rock salt silver(I) chloride in Fm-3m, +1% biaxial strain in the (001) plane, other dimensions held / LDA / electron band mass 0.25 m_0 [expt.: unstrained AgCl (Fm-3m): electron mass = 0.43 m_e (polaron mass, cyclotron resonance)]
trigonal lanthanum yttrium oxide in P3m1, +4.5% biaxial strain in the (10-10) plane / GGA-PBE / electron band mass 0.95 m_0
La2O2Se in P-3m1, +2% uniaxial strain along [0001] / TPSS (remark: doubtful) / electron band mass 0.88 m_0
trigonal Ga8Se7S in P3m1 / PBE+D3(BJ) / electron band mass 0.12 m_0
In2Sb2S3Te2Se, 2D form / AM05 / electron band mass 0.54 m_0
Al3As2Sb in P3m1 / GGA-PBE / electron band mass 0.09 m_0
orthorhombic SrPbHfTiO6 in Pmm2, -3.6% uniaxial strain along [100], other dimensions held / GGA-PBE / electron band mass 0.82 m_0
rhombohedral ScBiAl2O6 in R3 / GGA-PBE / electron band mass 0.64 m_0